Simulation summary

With OFR2, we obtain for trigonal MnNi3Ga2 (P-3m1) (parallel spin alignment) a net moment of 0.7 μB/atom.
Calculations on SbFeO3 (R3c) with AM05 (remark: not the ground state) yield a net moment of 1.0 μB/atom.
With SOGGA11, we obtain for tetragonal Mn4CoAl5 (P4/mmm) (+1% equibiaxial strain in (001)) a net moment of 0.9 μB/atom.
With DFT (r2SCAN), we obtain for cubic TiFe2Ge (Fm-3m) (constrained to the HfFe2Ge lattice) (remark: doubtful: the run may have ended in a false, metastable or unconverged electronic or spin state) a net moment of 0.8 μB/atom.
With hybrid DFT (HSE06), we obtain for triclinic Cu3As2O8 (P-1) (-1.5% strain applied along the [100] axis) (remark: not the ground state) a net moment of 0.2 μB/atom.
With DFT-PBEsol, we obtain for spinel CuCr2S4 (starting from the I41/amd structure) a net moment of 0.7 μB/atom. When it is measured, the saturation moment per atom is 0.654 μB (spinel, 4 K).
With hybrid DFT (HSE06), we obtain for hexagonal U2NiCdSn2 (P-6m2) a net moment of 0.9 μB/atom.
Calculations on VPtSSe3 (P3m1) (on the lattice of TaPtSSe3) with r2SCAN+SOC yield a net moment of 0.2 μB/atom.
With PBE+U, we obtain for orthorhombic CuCoVO4 (Cmcm) a net moment of 0.0 μB/atom.
Calculations on FeNb2S6 (Cc) with DFT-PBEsol yield a net moment of 0.1 μB/atom.
With DFT-PBEsol, we obtain for trigonal Bi3RuFe2O9 (P-3m1) a net moment of 0.5 μB/atom.
With hybrid DFT (HSE06), we obtain for SrMnO3 (R-3c) (spins ferromagnetic) a net moment of 0.6 μB/atom.
Calculations on tetragonal TbPdAl5 (P4/mmm) with DFT (r2SCAN) yield a net moment of 0.9 μB/atom.
With DFT-PBEsol, we obtain for orthorhombic TiCo6Ge5 (Cmmm) a net moment of 0.3 μB/atom.
With hybrid DFT (HSE06), we obtain for tetragonal USbBi (P4/nmm) (+2.4% equibiaxial strain in (001)) a net moment of 0.0 μB/atom.
Calculations on orthorhombic FeCoPtAu5 (Pmm2) with AM05 yield a net moment of 0.6 μB/atom.